{"compound": "C diffusion along the Σ5 (001) twist grain boundary in bcc Mo", "method": "r2SCAN meta-GGA", "remark": "this method missed its lab check", "energy of C in the substitutional position above its ground-state configuration there [eV]": 2.29, "energy difference between interstitial C and the most stable state of C there [eV]": 0.00}
{"compound": "GB diffusion of C in the Σ5 (210)[001] symmetric tilt GB of fcc Ir", "method": "r2SCAN meta-GGA", "remark": "this method missed its lab check", "energy of C in the substitutional position above its ground-state configuration there [eV]": 0.40, "energy difference between interstitial C and the most stable state of C there [eV]": 0.00}